DFT results

PW91 gives GeNi3PtSi3 [Pm, #6] a mean density of states in a window of roughly ±0.2 eV centred on EF of 0.301 states/eV per atom.

LDA gives MoN3TiV [P3m1, #156] (under an applied pressure of 4 GPa) a mean density of states in a window of roughly ±0.2 eV centred on EF of 0.497 states/eV per atom.

PBEsol predicts that SnSi3 [P3m1] (on the lattice of GeSi3) has a mean density of states in a window of roughly ±0.2 eV centred on EF of 0.120 states/eV per atom.

PBEsol predicts that BrCrN [Cmmm, #65] (under an applied pressure of 6 GPa) has a mean density of states in a window of roughly ±0.2 eV centred on EF of 0.476 states/eV per atom, a spin polarization P close to the Fermi level of 70.74 % and a highest spin moment of any atom of 2.286 μ_B.

LDA gives PtTe2 [P-3m1, #164] a mean density of states in a window of roughly ±0.2 eV centred on EF of 0.440 states/eV per atom.

LDA predicts that MoNb [Cmmm, #65] has a mean density of states in a window of roughly ±0.2 eV centred on EF of 0.598 states/eV per atom and a mean Fermi speed of 8.070 10⁵ m/s.

TPSS predicts that BiGeS4Sb [R3m, #160] has a mean density of states in a window of roughly ±0.2 eV centred on EF of 0.408 states/eV per atom.

optB88-vdW gives hexagonal close-packed Ru (ε_biax = -1% in the (0001) plane) a mean density of states in a window of roughly ±0.2 eV centred on EF of 0.815 states/eV per atom, a mean Fermi speed of 6.853 10⁵ m/s and a mean biaxial stress (tension positive) of -6.742 GPa.

PBEsol gives FePd [P6_3/mmc, #194] a mean density of states in a window of roughly ±0.2 eV centred on EF of 0.768 states/eV per atom, a mean Fermi speed of 3.778 10⁵ m/s, a spin polarization P close to the Fermi level of -62.90 % and a highest spin moment of any atom of 2.852 μ_B. In the lab, FePd (CuAu (L1_0) type, ordered, P4/mmm) shows an ordered moment of 2.9 μB (for Fe, extrapolated to 0 K, neutron diffraction and magnetization).

r2SCAN gives 1T-PdTe2 (ε_biax = -2% in the (0001) plane) a mean density of states in a window of roughly ±0.2 eV centred on EF of 0.478 states/eV per atom.

PBEsol predicts that ReRu [P3m1, #156] (+3% (0001) biaxial strain, out-of-plane dimension fixed) has a mean density of states in a window of roughly ±0.2 eV centred on EF of 0.791 states/eV per atom, a ΔE vs. the undeformed cell of 62.34 meV per atom and a mean biaxial stress (tension positive) of 22.29 GPa.

PW91 gives Mo7W [P2/m, #10] a mean density of states in a window of roughly ±0.2 eV centred on EF of 0.643 states/eV per atom.

r2SCAN gives PdSi4TiZr2 [Pm, #6] (+4.5% [001] uniaxial strain, lateral dimensions fixed) a mean density of states in a window of roughly ±0.2 eV centred on EF of 0.389 states/eV per atom, a ΔE vs. the undeformed cell of 14.09 meV per atom and an applied uniaxial stress (σ > 0 for tension) of 6.060 GPa.

PBE predicts that Co2Fe [P-3m1, #164] has a mean density of states in a window of roughly ±0.2 eV centred on EF of 0.984 states/eV per atom, a mean Fermi speed of 3.062 10⁵ m/s, a spin polarization P close to the Fermi level of -60.09 % and a highest spin moment of any atom of 2.434 μ_B.

SCAN predicts that CN2Nb2V [P3m1, #156] has a mean density of states in a window of roughly ±0.2 eV centred on EF of 0.463 states/eV per atom.

PBE predicts that P2Ru2Y [I4/mmm, #139] has a mean density of states in a window of roughly ±0.2 eV centred on EF of 0.385 states/eV per atom, a Drude ħω_p (rms average over x, y and z) of 4.161 eV, a Drude ħω_p (ab-plane component) of 3.575 eV, an unscreened plasma frequency along c of 5.137 eV, a ⟨ρλ⟩ (orientational average) of 16.30 10⁻¹⁶ Ω m² and a (ρλ)_ab of 20.28 10⁻¹⁶ Ω m².

LDA gives AsB2InSb2 [I-4m2, #119] a mean density of states in a window of roughly ±0.2 eV centred on EF of 0.365 states/eV per atom.

r2SCAN+rVV10 gives BrCl5Ru2 [Amm2, #38] a mean density of states in a window of roughly ±0.2 eV centred on EF of 0.684 states/eV per atom.

PBE gives CuInNaS3 [Imm2, #44] a mean density of states in a window of roughly ±0.2 eV centred on EF of 0.424 states/eV per atom.

PBEsol predicts that C5Ta4W [R-3m, #166] has a mean density of states in a window of roughly ±0.2 eV centred on EF of 0.340 states/eV per atom.

PBE predicts that GeNiPtSi [Pmn2_1, #31] (+0.8% strain applied along the [001] axis) has a mean density of states in a window of roughly ±0.2 eV centred on EF of 0.273 states/eV per atom.

PBE gives Cu6GaPt [P4/mmm, #123] (ε_biax = -2% in the (110) plane) a mean density of states in a window of roughly ±0.2 eV centred on EF of 0.356 states/eV per atom, a ΔE vs. the undeformed cell of 7.259 meV per atom and a mean biaxial stress (tension positive) of -4.327 GPa.

r2SCAN predicts that C5MoW4 [Cm, #8] (-3% strain applied along the [010] axis) has a mean density of states in a window of roughly ±0.2 eV centred on EF of 0.141 states/eV per atom, a ΔE vs. the undeformed cell of 20.07 meV per atom and an applied uniaxial stress (σ > 0 for tension) of -20.79 GPa.

PBEsol gives C4GeSi5 [R3m, #160] (under an applied pressure of 2.5 GPa) (remark: doubtful: the cell's symmetry or starting geometry may have kept it from a lower structure) a mean density of states in a window of roughly ±0.2 eV centred on EF of 0.222 states/eV per atom.

PW91 predicts that CoFe2Pt [Pmmm, #47] has a mean density of states in a window of roughly ±0.2 eV centred on EF of 0.989 states/eV per atom, a mean Fermi speed of 3.136 10⁵ m/s, a spin polarization P close to the Fermi level of -65.90 % and a highest spin moment of any atom of 2.736 μ_B.

PBE gives CuN2RbSc [P-4m2, #115] a mean density of states in a window of roughly ±0.2 eV centred on EF of 0.523 states/eV per atom, a spin polarization P close to the Fermi level of 22.75 % and a highest spin moment of any atom of 0.222 μ_B.

PBE gives C4PbSi4Sn [Imm2, #44] a mean density of states in a window of roughly ±0.2 eV centred on EF of 0.171 states/eV per atom.

PBEsol predicts that CSi [Pmma, #51] has a mean density of states in a window of roughly ±0.2 eV centred on EF of 0.236 states/eV per atom and a mean Fermi speed of 7.411 10⁵ m/s.

r2SCAN+rVV10 predicts that PbMgSe2 [P-6m2] (remark: doubtful) has a mean density of states in a window of roughly ±0.2 eV centred on EF of 0.114 states/eV per atom.

PBEsol predicts that PtAgCuNi [Pmmm] (on the lattice of PtAgCuAl) (remark: doubtful: the average over energy may be far from the value at the Fermi level itself, and can even change the other way) has a mean density of states in a window of roughly ±0.2 eV centred on EF of 1.179 states/eV per atom.

PBEsol gives IrNiRu2 [Pmm2, #25] (+1% strain applied along the [100] axis) a mean density of states in a window of roughly ±0.2 eV centred on EF of 1.168 states/eV per atom, a mean Fermi speed of 3.141 10⁵ m/s, a ΔE vs. the undeformed cell of 1.542 meV per atom and an applied uniaxial stress (σ > 0 for tension) of 4.032 GPa.

PBE gives a 2D form of Se2V a mean density of states in a window of roughly ±0.2 eV centred on EF of 0.477 states/eV per atom, a spin polarization P close to the Fermi level of -9.93 %, a mean in-plane stiffness (2D Young's modulus) of 65.78 N/m and a highest spin moment of any atom of 0.726 μ_B.